| Formula | Symmetry | Case | Theory | Remark | Magnetization M [μ_B/atom] |
|---|---|---|---|---|---|
| orthorhombic GdAu2Al | Pnma | - | PBE+U | - | 0.00 |
| Cu2NiSe3 | P-6m2 | at 1.5 GPa | r²SCAN | doubtful | 0.18 |